Simulation summary

Calculations on Ba replacing Sr in SrYNi2Ge4 [C2, No. 5] (substituted fraction x = 1/4) with DFT-PBEsol yield a mean density of states in a window of roughly ±0.4 eV centred on EF of 0.433 states/eV per atom.
With HISS, we obtain for Pt2Te [P6_3/mmc, No. 194] a mean density of states in a window of roughly ±0.4 eV centred on EF of 0.344 states/eV per atom.